DFT results

Formula, Space group, Functional, Result
C14H12ClNO, Pc, r2SCAN+rVV10, electric field gradient V_zz at O 13.2 ×10²¹ V/m²; EFG asymmetry parameter η at the O site 0.41; magnitude of the O quadrupole coupling constant 8.20 MHz; maximum oxygen nuclear quadrupole resonance (NQR) frequency 2.38 MHz; electric field gradient V_zz at N -7.38 ×10²¹ V/m²; EFG asymmetry parameter η at the N site 0.07
AcRhSiN, P4/nmm, r2SCAN, volume per atom 17.4 Å³ per atom